Compound	Space group	Functional	Energy of mixing from HfTiGe and ZrTiGe in the I4/mmm structure [meV/atom]
HfZrTi2Ge2	Fmm2	PET-OMat-S (machine-learned potential)	0.409